Computed values

| compound | symmetry | system | functional | result |
|---|---|---|---|---|
| SnGa4Se7 | Pc | +1% uniaxial strain along [001], other dimensions held | r²SCAN | mean NN distance 2.431 Å; shortest Sn–neighbor distance in the first coordination shell 2.776 Å; largest Sn–ligand distance in the first coordination shell 3.104 Å |
| tetragonal NdAlSi | I4_1md, #109 | biaxially strained by +3% in the (001) plane, cell otherwise fixed | PBE | mean NN distance 2.713 Å; shortest Al–neighbor distance in the first coordination shell 2.444 Å; largest Al–ligand distance in the first coordination shell 2.499 Å |
| chalcopyrite-type zinc tin phosphide | - | biaxially strained by +2.4% in the (100) plane, cell otherwise fixed | PBEsol | mean NN distance 2.442 Å; shortest Sn–neighbor distance in the first coordination shell 2.552 Å; largest Sn–ligand distance in the first coordination shell 2.553 Å |
| Ga3N2P | P3m1 | +2.4% biaxial strain in the (0001) plane, other dimensions held | r²SCAN | mean NN distance 2.042 Å; shortest N–neighbor distance in the first coordination shell 1.953 Å; largest N–ligand distance in the first coordination shell 2.094 Å |